First-principles data

compound & space group & functional & remark & ΔE$_f$ [eV per atom] \\
\hline
CuAl$_3$As$_2$Te$_2$ & P$\bar{4}$m2 & PET-OMat-S (machine-learned potential) & - & -0.4 \\
KAcFeH$_6$ & P3m1 & HSE06 & - & -0.3 \\
Sn$_5$HgSe$_6$ & C2/m & r2SCAN-L & doubtful: it includes the strain energy of another functional's geometry & -0.4 \\
Sr3Mg2As4 & C2/m & PBEsol & - & -1.0 \\